Calculated properties

Compound, Space group, System, Method, Remark, Result, experiment
La2PtAl6Si4, "R-3m, #166", "(10-11) surface plane, La-terminated, with Al beneath", DFT-r2SCAN, -, work function φ 3.55 eV, -
GdFeO3-type barium zirconium sulfide, -, "(001) surface plane, terminated by 2 S, with S beneath, from the bulk band edges", DFT-HSE06, -, EA 4.79 eV, -
Hf2RhIrAs2, Pm, "S on As's site, site 1b at 0.12 0.5 0.88", DFT-HSE06, -, trap level E_t − E_v (1+/0) 0.56 eV; trap depth E_c − E_t (1+/0) 0.00 eV, -
LiTlNd2Mo4O16, "C2/c, #15", antisite neodymium on the lithium sublattice, r2SCAN with HSE06 band edges, further charges may be stable, "no-phonon line energy for hole trapping by the defect in charge state +1 3.01 eV; d_FC (hole capture, initial charge state +1) 0.45 eV; ⟨ħω⟩ (h⁺ capture, initial q = +1) 86 meV; lower bound on the electron–phonon coupling strength (Huang–Rhys S) for hole capture at defect charge +1 5.2; classical energy barrier for hole capture by multiphonon emission at charge +1 3.71 eV; vertical emission energy for radiative hole capture by the +1 state 2.57 eV", -
ZnGa2Se4, P-42m, "Mg on Ga's site, in the growth that favours it most", r2SCAN with HSE06 band edges, further charges may be stable, defect formation energy at mid-gap 0.44 eV, -
chalcopyrite-ordered GaSb0.5As0.5, -, "antimony monovacancy, in the growth that favours it most", r2SCAN+rVV10 with HSE06 band edges, -, "E_f(q = +3, E_F = E_VBM) 2.88 eV; E_f(q = +2, E_F = E_VBM) 2.92 eV; E_f(q = +1, E_F = E_VBM) 2.38 eV; E_f(q = 0, E_F = E_VBM) 3.01 eV; E_f(q = -1, E_F = E_VBM) 3.22 eV; E_f(q = -2, E_F = E_VBM) 3.68 eV", -
C-type dysprosia, -, hydrogen dopant on an oxygen site, DD-RSH-CAM, further charges may be stable; 4f levels left out, trap level E_t − E_v (1+/1−) 5.92 eV; trap depth E_c − E_t (1+/1−) 0.99 eV, -
molybdenum(VI) oxide, "Pc, #7", "(10-1) surface plane, terminated by half a plane of O, with O beneath, from the bulk band edges", DFT-r2SCAN, -, ionization energy 8.50 eV, MoO3 (Pnma): ionisation energy = 9.5 eV
SrCu4Sn2, "I4/mcm, #140", "(310) surface plane, Cu-terminated, with Sn beneath", DFT-r2SCAN, -, work function φ 3.89 eV, -
Sc3Bi2Te, "C2/m, #12", "(131) surface plane, Sc3Bi2Te-terminated, with Sc3Bi2Te beneath", r2SCAN+rVV10, -, Δz of surface Bi (positive away from the slab center) 0.25 Å; Δz of surface Sc (positive away from the slab center) -0.24 Å; Δz of surface Te (positive away from the slab center) 0.13 Å, -
BaSi7N10, "Pc, #7", hydrogen interstitial defect, DFT-HSE06, -, trap level E_t − E_v (1+/1−) 3.11 eV; trap depth E_c − E_t (1+/1−) 2.16 eV, -
BaAlNbO5, "C2/c, #15", barium monovacancy, r2SCAN with HSE06 band edges, -, trap level E_t − E_v (1−/2−) 1.53 eV; trap depth E_c − E_t (1−/2−) 2.95 eV, -
MgBeTe2, "I-42d, #122", "(102) surface plane, Te-terminated, with Mg2Be2Te2 beneath, from the bulk band edges", r2SCAN+rVV10, -, ionization energy 5.75 eV, -
AgCuAl2Te4, "I-4, #82", "silicon dopant on an aluminum site, site 2b at 0 0 0.5, in the growth that favours it most", r2SCAN+rVV10 with HSE06 band edges, further charges may be stable, defect formation energy at mid-gap 0.92 eV, -
langasite-type Sr3Al3NbSi2O14, -, "(10-10) surface plane, O-terminated, with Sr beneath", DFT-r2SCAN, -, computed electronic band gap of the surface 3.50 eV, -
Ag0.25Cu1.75ZnSiS4, "Pc, #7", random substitutional alloy, DFT-HSE06, -, computed band gap with SOC 3.01 eV; computed E_g bowing factor 0.40 eV, -
GaSe2, "P1, #1", "nitrogen dopant on a selenium site, site 1a at 0.5 0.89 0.24", DFT-HSE06, -, trap level E_t − E_v (0/1−) 0.41 eV; trap depth E_c − E_t (0/1−) 1.19 eV, -
GeSb2Se4, "R-3m, #166", -, r2SCAN+rVV10, -, NN Sb–Se separation 2.78 Å; NN Ge–Se separation 2.81 Å, -
θ-aluminium fluoride, -, "silicon dopant on an aluminum site, site 2c at 0.25 0.25 0.09", r2SCAN with HSE06 band edges, -, trap level E_t − E_v (1+/1−) 7.94 eV; trap depth E_c − E_t (1+/1−) 2.09 eV, -
Na3AgO2, Ibam, "interstitial H, in the growth that favours it most", r2SCAN with HSE06 band edges, -, defect formation energy at mid-gap 1.76 eV, -
UIn3, Pm-3m, "(111) surface, ending in UIn3 over UIn3", DFT-r2SCAN, -, work function φ 3.99 eV, -
Ba0.369Sr0.631O, "Fm-3m, #225", random substitutional alloy, DFT-r2SCAN, -, mixing enthalpy 25.0 meV/atom; solid-solution interaction parameter W 0.214 eV per shared site; theoretical density 5.42 g/cc; V/V_Vegard − 1 0.3 %, -
C20H26CoF8N4O10, "P-1, #2", "(100) surface plane, H-terminated, with H (out of OH), C, CH, half a plane of H, N, C (out of CH2), N (out of CN), H, half a plane of C4H4, C (out of CN), 2 H (out of CH2), half a plane of H, H, 2 H, O (out of OH), 2 O and F beneath, from the bulk band edges", r2SCAN+rVV10, -, EA 1.59 eV, -
cesium hydroxide, "Pnma, #62", "fluorine dopant on an oxygen site, in the growth that favours it most", r2SCAN with HSE06 band edges, further charges may be stable, "E_f(q = +1, E_F = E_VBM) -2.50 eV; E_f(q = -1, E_F = E_VBM) 5.69 eV", -